Simulation summary

rev-vdW-DF2 predicts that PtSSe over PtSe<sub>2</sub> (S, Pt and Se planes from the bottom up) at the AbC AcB/AbC BaC midpoint stacking (site order bottom to top, uppercase = anion, coherently strained layers) (remark: not checked against measurements) has a dipole potential step (upper vacuum relative to lower vacuum) of 465.2 mV. optB86b-vdW gives a bilayer of GaSe-type GaInS2 (S-Ga-In-S from the bottom) on HfSe2 midway between AbC AbbA and AbC BccB stacking (site order bottom to top, uppercase = anion, coherently strained layers) (remark: not checked against measurements) a dipole potential step (upper vacuum relative to lower vacuum) of -330.0 mV. rev-vdW-DF2 predicts that a bilayer of GaSe-type GaInS2 (S-Ga-In-S from the bottom) on PtSe2 in AbC CaaC stacking (site order bottom to top, uppercase = anion, coherently strained layers) (remark: not checked against measurements) has a dipole potential step (upper vacuum relative to lower vacuum) of -269.1 mV. HSE06-D3(BJ) on r²SCAN+rVV10 geometries gives HfSSe (S-Hf-Se from the top) on HfSe<sub>2</sub> in the AbC AbC stacking (site order bottom to top, uppercase = anion, coherently strained layers) (remark: not checked against measurements) a dipole potential step (upper vacuum relative to lower vacuum) of 62.5 mV. rev-vdW-DF2 gives a bilayer of HfSSe (S-Hf-Se from the bottom) on GaSe midway between AbbA BcA and AbbA CaB stacking (site order bottom to top, uppercase = anion, coherently strained layers) (remark: not checked against measurements) a dipole potential step (upper vacuum relative to lower vacuum) of -59.0 mV. HSE06-D3(BJ) on r²SCAN+rVV10 geometries predicts that a bilayer of GaSe-type In2SSe (S-In-In-Se from the bottom) in AbbA BccB stacking (stacking listed bottom to top, anions in uppercase) (remark: not checked against measurements) has a dipole potential step (upper vacuum relative to lower vacuum) of 352.3 mV. rev-vdW-DF2 predicts that a bilayer of GaSe-type GaInS2 (S-In-Ga-S from the bottom) on GaSe midway between AbbA BccB and AbbA CaaC stacking (sites lettered from the bottom, anions in capitals, strained to a common lattice) (remark: not checked against measurements) has a dipole potential step (upper vacuum relative to lower vacuum) of 226.5 mV. HSE06-D3(BJ) on r²SCAN+rVV10 geometries predicts that a 4-layer stack of WSi2N4 in AbBcBbA CaAbAaC AbBcBbA BcCaCcB stacking (stacking listed bottom to top, anions in uppercase) (remark: not checked against measurements) has a dipole potential step (upper vacuum relative to lower vacuum) of 129.7 mV and a P_2D (out of plane, positive upward) of 1.148 pC/m. rev-vdW-DF2 gives a bilayer of GaSe-type Ga2SeTe (Se-Ga-Ga-Te from the bottom) on ZrSe2 in AbC CbbC stacking (site order bottom to top, uppercase = anion, coherently strained layers) (remark: not checked against measurements; rough, as the gap is nearly or fully closed) a dipole potential step (upper vacuum relative to lower vacuum) of 507.3 mV. optB86b-vdW gives a two-layer SnSSe on SnSe<sub>2</sub> heterostructure in the AbC CaB stacking, with Se-Sn-S sequence from the bottom in the top layer (site order bottom to top, uppercase = anion, coherently strained layers) (remark: not checked against measurements) a dipole potential step (upper vacuum relative to lower vacuum) of -319.6 mV. optB86b-vdW predicts that a 180°-rotated stack of monolayer CdCl<sub>2</sub> on monolayer ZrSe<sub>2</sub> with its registry midway between AbC AcB and AbC BaC (site order bottom to top, uppercase = anion, coherently strained layers) (remark: not checked against measurements) has a dipole potential step (upper vacuum relative to lower vacuum) of 61.9 mV. HSE06-D3(BJ) on r²SCAN+rVV10 geometries gives a SnSSe (S-Sn-Se from the bottom) on GaSe bilayer in AbbA AcB stacking (site order bottom to top, uppercase = anion, coherently strained layers) (remark: not checked against measurements) a dipole potential step (upper vacuum relative to lower vacuum) of 318.7 mV. rev-vdW-DF2 predicts that a bilayer of ZrSSe (S-Zr-Se from the bottom) midway between AbC AcB and AbC BaC stacking (stacking listed bottom to top, anions in uppercase) (remark: not checked against measurements) has a dipole potential step (upper vacuum relative to lower vacuum) of -73.3 mV. optB86b-vdW predicts that a bilayer of GaSe-type Ga2SSe (S-Ga-Ga-Se from the bottom) in AbbA CaaC stacking (stacking listed bottom to top, anions in uppercase) (remark: not checked against measurements) has a dipole potential step (upper vacuum relative to lower vacuum) of 510.4 mV, a frequency of the shearing vibration between rigid layers of 14.0 cm⁻¹ and an interlayer breathing mode of rigid layers of 27.1 cm⁻¹. HSE06-D3(BJ) on r²SCAN+rVV10 geometries gives a parallel bilayer of MgCl2 on HfS2 midway between AbC AbC and AbC BcA stacking (sites lettered from the bottom, anions in capitals, strained to a common lattice) (remark: not checked against measurements) a dipole potential step (upper vacuum relative to lower vacuum) of 58.5 mV. optB86b-vdW gives a bilayer of BiTeBr (Br-Bi-Te from the bottom) on BiTeBr (Te-Bi-Br from the bottom) in AbC AcB stacking (stacking listed bottom to top, anions in uppercase) (remark: not checked against measurements) a dipole potential step (upper vacuum relative to lower vacuum) of -8.7 mV, a frequency of the shearing vibration between rigid layers of 12.0 cm⁻¹, an interlayer breathing mode of rigid layers of 21.5 cm⁻¹ and an atom-averaged electrostatic potential of the upper layer minus that of the lower layer of -10.2 mV.